{"formula": "TlBF4", "sg": "I41/amd", "xc": "r2SCAN meta-GGA", "static dielectric constant": 7.3}
{"formula": "ZnHfN2", "sg": "P3m1, #156", "case": "gap: HSE06, wavelength: 589, thickness: 500", "xc": "r²SCAN with independent particles and HSE06's gap, at 589 nm", "refractive index at 589 nm, if that lies below the direct gap": 2.73, "birefringence at 589 nm, if that lies below the direct gap": 0.187}
{"formula": "AgCuI2", "sg": "P-4m2, #115", "xc": "r²SCAN+D4", "mean electron effective mass [electron masses]": 0.21}
{"formula": "NH4GeBr3", "sg": "R3m", "xc": "the Wannier-Mott model (on r²SCAN's masses and permittivity)", "binding energy of the exciton by the Wannier-Mott model [eV]": 0.064, "radius of the exciton by the Wannier-Mott model [Å]": 25.0}
{"formula": "Sr2CaHg2", "sg": "I4/mmm, #139", "case": "wavelength: 633, thickness: 10", "xc": "DFT (PBEsol)", "yellowness b*": 2, "chroma C*": 5, "share of sunlight that a flat surface absorbs [%]": 32, "transmittance of daylight through a film 10 nm thick [%]": 48, "width of the hyperbolic range of photon energy [eV]": 0.00, "contrast of the reflectance between polarisations at 633 nm [points]": 7}
{"formula": "Mg2Al2Se4S", "sg": "P-3m1, #164", "xc": "PBEsol, with the gap widened to HSE06's", "electronic permittivity with the gap widened to HSE06's": 5.3, "static permittivity with the gap widened to HSE06's": 10.2}
{"formula": "MgS (magnesium sulphide)", "sg": "P63/mmc, #194", "xc": "r²SCAN+rVV10", "density-of-states mass of the electrons [mₑ]": 0.37, "electron mass in the lightest direction [mₑ]": 0.31, "electron mass in the heaviest direction [mₑ]": 0.37, "electrons' distance to the next band at their edge [eV]": 0.03, "density-of-states mass of the holes [mₑ]": 0.65, "hole mass in the lightest direction [mₑ]": 0.33}
{"formula": "Pb2Sm2O7", "sg": "Fd-3m, #227", "case": "element: Sm", "xc": "r²SCAN, harmonic", "lowest optical phonon at Γ (negative if imaginary) by r2SCAN [cm⁻¹]": 76, "highest phonon at Γ without the LO shift by r2SCAN [cm⁻¹]": 636, "lowest phonon among the waves that double the cell (negative if imaginary) by r2SCAN [cm⁻¹]": 64, "most imaginary phonon (negative, or 0 if there is none) by r2SCAN [cm⁻¹]": 0, "top of the phonon spectrum by r2SCAN [cm⁻¹]": 650, "mean phonon frequency by r2SCAN [cm⁻¹]": 294}
{"formula": "Ho2ZnTiO6", "sg": "Pmc21", "xc": "r2SCAN meta-GGA", "static dielectric constant": 15.7}
{"formula": "TiWO2(PO4)2", "sg": "P1", "xc": "r²SCAN+rVV10", "net magnetic moment [μB per atom]": 0.00}
{"formula": "Cs2NaRhF6", "sg": "Fm-3m, #225", "xc": "HSE06 hybrid DFT", "calculated band gap [eV]": 4.43}
{"formula": "MoH", "sg": "P42/mmc", "xc": "r2SCAN meta-GGA", "density [g/cm³]": 8.55, "energy above competing phases [meV/atom]": 183, "states at Fermi level [per eV per atom]": 0.49}
{"formula": "LuScPt2", "sg": "Fm-3m, #225", "xc": "DFT (PBEsol)", "volume [Å³ per atom]": 18.4}
{"formula": "ZrHCl", "sg": "R-3m", "xc": "r2SCAN meta-GGA", "density [g/cm³]": 4.49, "energy above competing phases [meV/atom]": 54, "cohesive energy [eV/atom]": 4.34, "states at Fermi level [per eV per atom]": 0.29}
{"formula": "Pt2B", "sg": "P-3m1, #164", "xc": "DFT (PBE)", "density [g/cm³]": 16.56, "energy above competing phases [meV/atom]": 95, "cohesive energy [eV/atom]": 5.94, "states at Fermi level [per eV per atom]": 0.32}
{"formula": "RhCuZn2", "sg": "I4/mmm, #139", "xc": "DFT (PBEsol)", "logarithmic mean energy of the phonons that couple [meV]": 13.7, "product of λ and the phonons' mean square energy [meV²]": 56}
{"formula": "Na2Ge3O7", "sg": "Cmc21, #36", "case": "gap: G0W0", "xc": "the Bethe-Salpeter equation (on r²SCAN's bands)", "binding energy of the lowest singlet exciton by the Bethe-Salpeter equation [eV]": 0.910, "height of the first bright exciton above the lowest singlet [meV]": 0.000, "separation of the lowest singlet from the first that isn't dark [meV]": 0.000, "total oscillator strength of the first bright exciton [per nm³]": 0.50, "best-polarised oscillator strength of the first bright exciton [per nm³]": 1.5, "height of the lowest singlet exciton above the lowest triplet [meV]": 247.6}
{"formula": "Li6BaZn2", "sg": "P4/mmm, #123", "xc": "DFT (PBEsol)", "states at Fermi level [per eV per atom]": 0.67}
{"formula": "CsSe", "sg": "P63/m, #176", "xc": "r2SCAN meta-GGA", "volume [Å³ per atom]": 42.6}
{"formula": "Cu2NiSiO5", "sg": "C2/m, #12", "xc": "r²SCAN+U", "mean electron effective mass [electron masses]": 2.33}
{"formula": "Na2CdSnTe4", "sg": "I-42m, #121", "xc": "r²SCAN+rVV10", "lowest optical vibration [cm⁻¹]": 44, "highest vibration at Γ, with the longitudinal shift [cm⁻¹]": 201, "frequency of Na in step with its own copies [cm⁻¹]": 89}
{"formula": "DySBr", "sg": "Pmmn, #59", "xc": "HSE06 hybrid DFT", "remark": "4f levels left out", "calculated band gap [eV]": 3.78}
{"formula": "Cu2SnS2", "sg": "P-3m1, #164", "xc": "HSE06 hybrid DFT", "calculated least direct gap [eV]": 0.61}
{"formula": "InSiTe3", "sg": "C2/m", "xc": "rev-vdW-DF2", "net magnetic moment [μB per atom]": 0.00}